Simulation summary

A C atom (in C11H24HfN3; bonded to H, 2 C and Hf; one of 5 alike) of reacted HfCp(NMe2)3 (turned into C11H24HfN3 (with H from the slab, on O)) on non-crystalline SiO2 carrying 4.1 OH per nm² of surface (areal coverage of 0.69 per square nanometer) was studied in HSE06 ΔSCF on r²SCAN+rVV10 geometries (remark: its lab check passed, but had no case like this; one small patch, and a learned potential made the glass; the surface is metastable, as it has a lower form; other products may be lower), where its C 1s XPS peak position on a binding-energy scale zeroed at the adsorbate-free surface's vacuum level and calibrated with one measured line equals 290.28 eV.